First-principles data

Ag2CrGaF8 [Cmmm], (010) surface, 3.8 Å film
functional: r2SCAN
EA: 4.31 eV

(010) monoclinic ZnHgCdSe<sub>3</sub> surface [#8], 4.2 Å thick
functional: HSE06
surface formation energy: 0.20 J m⁻²

MgFe2 [P63/mmc], (10-10) surface, 12.4 Å film
functional: r2SCAN+rVV10
surface formation energy: 1.63 J m⁻²

(100) tetragonal NiPt<sub>2</sub>Fe surface [#119], 3.7 Å thick
functional: r2SCAN
work function: 4.98 eV